weberite Na₂NiCrF₇ was studied in HSE06, where its calculated bandgap equals 5.10 eV.
Tellurium-site antimony (site 3 of 3) in trigonal Pb₅CdSe₃Te₃ (P3m1) (on 1 of 12 sublattice sites) was studied in PBEsol, where its calculated largest eigenvalue gap in the neighborhood of the Fermi level equals 0.358 eV and its calculated ε(lowest unoccupied) − ε(highest occupied) equals 0.000 eV.